DFT results

| Crystal | Symmetry | Theory | Electronic density of states near the Fermi level (within about 0.4 eV) [states/eV per atom] |
|---|---|---|---|
| Zn$_{6}$IrBa$_{2}$ | P$\bar{3}$m1 | LDA+SOC | 0.527 |